Computed values

Al2Tl2SSe3 (space group P3m1), -3% biaxial strain in the (0001) plane
functional: evGW0@r2SCAN
theoretical minimum direct energy gap: 1.544 eV